## tetragonal RbCdClF2 (space group P4mm, No. 99)
HSE06 hybrid DFT results
formation energy per atom: -2.22 eV/atom